DFT results

crystal	case	theory	remark	detachment energy of one atom to an isolated adatom [eV]
Zn_4/InP(110) (clean surface)	lowest-energy structure found, unreacted with the surface	r²SCAN+rVV10	this method missed its lab check; may include a change of the surface itself; the intact adatom is only metastable; the flat form isn't level	-0.20
Mg_6/β-Si3N4(0001) (bare surface)	lowest-energy structure found, unreacted with the surface	rev-vdW-DF2	the same calculation in r2SCAN+rVV10 missed its lab check; an atom lies within the surface; the intact adatom is only metastable; the surface is metastable, as it has a lower form; the flat form isn't level	-0.73